Calculated properties

formula  symmetry  case  functional  remark  result
non-crystalline InGaZnO4 formed by cooling at 270 kelvin per picosecond  -  Ga atom (neighbours O at 1.79, 1.89 and 1.91 Å; nearest metal Zn at 2.69 Å; 1.82 Å from the defect) with the most spin in its sphere at an O vacancy holding one H (charge 0; as H on metal; the missing O was bonded to 1 In, 1 Ga and 2 Zn; nearest metals Ga at 1.8 Å, Zn at 1.9 Å, Zn at 2.2 Å, In at 2.4 Å and Zn at 3.4 Å)  HSE06 on r2SCAN geometries  not checked against measurements; a learned potential made the glass; it may ionize in a larger cell; this method's Ga and In couplings were 30 to 70% too small in two measured radicals; the isotropic part lacks core polarization; this form is never the stable one in HSE06  isotropic ⁶⁹Ga hyperfine coupling 1322 MHz; principal ⁶⁹Ga hyperfine value (smallest in size) 1272 MHz; principal ⁶⁹Ga hyperfine value (middle in size) 1276 MHz; principal ⁶⁹Ga hyperfine value (largest in size) 1418 MHz
non-crystalline In-Zn oxide of metal composition In:Zn = 1:2  -  Zn atom (bonded to 4 O at 1.97 to 2.11 Å), defect-free, quenched sample 5  HSE06 on r2SCAN geometries  such values missed their lab check; a learned potential made the glass  quadrupole coupling C_Q of ⁶⁷Zn 16.6 MHz
isolated Pt atom on suspended defect-free single-layer 2H-WSe2, strained 2% biaxially in tension  -  -  rev-vdW-DF2 on r2SCAN+rVV10 geometries  the same calculation in r2SCAN+rVV10 missed its lab check  binding energy (at its deepest site, against the free atom, positive if bound) 2.84 eV
reaction Ti(C6H6)2(g) + 3 AlH3(N(CH3)3)(g) → Al3Ti(s) + C6H6(g) + 3 N(CH3)3(g) + CH3CH2CH3(g) + 5/4 C2H4(g) + 1/2 CH4(g)  -  -  ωB97M(2) with measured sublimation enthalpies and rev-vdW-DF2's formation energy of the solid  the same calculation in ωB97M-V missed its lab check  reaction enthalpy at 298 K -2.89 eV
θ-Al2O3  -  In at an interstitial site, in the lowest form on its migration path  PBEsol  a rival form or path lies close; not checked against measurements  lowest principal value of the elastic dipole (positive if it expands the crystal) (charge +1, Fermi level at the valence band top) 27.6 eV; middle principal value of the elastic dipole (positive if it expands the crystal) (charge +1, Fermi level at the valence band top) 27.7 eV; highest principal value of the elastic dipole (positive if it expands the crystal) (charge +1, Fermi level at the valence band top) 46.9 eV
non-crystalline In-Ga oxide of metal composition In:Ga = 3:1  -  O atom (bonded to 3 In at 2.08 to 2.24 Å), defect-free, quenched sample 6  HSE06 on r2SCAN geometries  such values missed their lab check; a learned potential made the glass  quadrupole coupling C_Q of ¹⁷O 5.30 MHz
the transition state of the gas-phase silylation Sc(Me-amd)3 + SiH4 → Sc(Me-amd)2(SiH3) + HMe-amd  -  singlet path; HMe-amd: N,N'-dimethylacetamidine, Me-amd: N,N'-dimethylacetamidinate  ωB97X-D3(BJ)  -  Sc-N distance (breaking bond) 2.21 Å; Sc-N Mayer bond order (breaking bond) 0.69; H-Si distance (breaking bond) 1.83 Å; H-Si Mayer bond order (breaking bond) 0.56; Sc-Si distance (forming bond) 3.01 Å; Sc-Si Mayer bond order (forming bond) 0.33
HfZrO4  Pc  La on Zr's site next to Y on Zr's site, polar orthorhombic phase, Hf and Zr in alternate (001) planes, charge -1, spin 1/2, about C1 symmetry, nucleus: Hf with 7 O at 2.03 to 2.29 Å, 4.04 Å from the atom with the most spin  HSE06  this charge is never the stable one; the isotropic part lacks core polarization  principal ¹⁷⁷Hf hyperfine value (smallest in size) 13.5 MHz; principal ¹⁷⁷Hf hyperfine value (middle in size) 13.9 MHz; principal ¹⁷⁷Hf hyperfine value (largest in size) 27.8 MHz
excess Co atom in BPSG with B:P:Si = 3:2:14  -  charge -1, Fermi level at mid-gap, mean over cells' lowest sites  r2SCAN+rVV10 on r2SCAN geometries  not checked against measurements; the glass is a bond-switching model  solution energy (against bulk Co) 3.04 eV; solution energy (against a free Co atom) -1.86 eV
WC  P-6m2  He interstitial migration, in the slowest direction, within the (001) plane  PBEsol + harmonic transition-state theory on rescaled r2SCAN geometries and vibrations  not checked against measurements  log10 of the diffusivity in m²/s (100 °C) -30.4; log10 of the diffusivity in m²/s (400 °C) -19.7; log10 of the diffusivity in m²/s (800 °C) -14.7; activation energy of diffusion (Arrhenius slope at 400 °C) 1.78 eV; log10 of the diffusion prefactor D0 in m²/s (400 °C) -6.3
regular Si-Si bond with added H and Cl near the interface of Si4O5N2 on Si(001)  -  1.0 Å into the Si from interface 1  HSE06  one site in one model; one charge is only metastable; its rebonding leaves an atom further out short of a bond; the defect moves or rebonds away from this site; this method missed its lab check  transition level above valence band of Si (-1/-2) 1.64 eV
amorphous In-Ga-Zn oxide (In:Ga:Zn = 1:4:1)  -  O atom (bonded to 1 In and 2 Ga at 1.81 to 2.08 Å), defect-free, quenched sample 5  r2SCAN  such values missed their lab check; a learned potential made the glass  quadrupole coupling C_Q of ¹⁷O 5.15 MHz; field-gradient asymmetry η 0.23
α-cristobalite SiO2(101) with 4.9 single silanols per nm²  -  reaction O-SiH2I* + N2O → O-SiHI(OH)* + N2 (oxidant's insertion; following O-H* + SiH2I2 → O-SiH2I* + HI; the grafted Si is bonded to one O of the surface), 1.63 nm² cell  HSE06-D3(BJ)//r2SCAN+rVV10  -  lowest unoccupied level of the slab (after the step, with any gaseous product gone, relative to vacuum) -1.39 eV
O_i defect in amorphous In-Ga-Zn oxide, cation ratio In:Ga:Zn = 1:1:4  -  mean over sites  DD-PBE0 + transition-state theory with r2SCAN prefactors  a learned potential made the glass; not checked against measurements; it may sooner change its charge at most sites; a lower hop is often missed  log10 of the lowest-barrier hop's rate per second (charge 0, the O-O bond passes to another pair of O, at 100 °C) -6.4; log10 of the lowest-barrier hop's rate per second (charge 0, the O-O bond passes to another pair of O, at 250 °C) -0.8; log10 of the lowest-barrier hop's rate per second (charge 0, the O-O bond passes to another pair of O, at 400 °C) 2.4
elementary step MoF5* → MoF4* + F* on the Si termination of Mo3Si(110) at 17.7 nm⁻² Mo precoverage  -  1.35 nm² cell  harmonic transition-state theory on RPBE//rev-vdW-DF2  may be too fast, as any rise to the separated fragments isn't counted; further bonds break past the saddle  log10 of the reaction probability per collision from the gas (300 °C) 0.0
bare Ti(0001) slab  -  surface Ti atom (bonded to H and 9 Ti; 0.1 Å below the adsorbate-free surface's top heavy atom) beside reacted hexafluoroacetylacetone (enol) (split into C5HF4O2 (on Ti), 2 × F (on Ti) and H (on Ti)), coverage 0.84 per nm²  RPBE ΔSCF on r2SCAN+rVV10 geometries  its lab check passed, but had no case like this; other products may be lower  core-level Ti 2p3/2 binding energy (from the Fermi level, calibrated to one measured line) 453.57 eV; core-level Ti 2p3/2 binding-energy shift (relative to the substrate's own line) -0.17 eV